AgHg₂GaSe₄ (I4̄2m) by r2SCAN (remark: without LO-TO splitting) => highest zone-center phonon frequency 232 cm-1
ordered Mg₀.₂₅Zn₀.₇₅Se (R3m), in the unit cell of CdZn₃Se₄ by PBEsol (remark: without LO-TO splitting) => highest zone-center phonon frequency 308 cm-1
thortveitite-type scandium disilicate, under 12 GPa by r2SCAN (remark: without LO-TO splitting) => highest zone-center phonon frequency 1215 cm-1
ordered Si₀.₅Sn₀.₂₅Ge₀.₂₅ (Cc) by PBEsol (remark: without LO-TO splitting) => highest zone-center phonon frequency 480 cm-1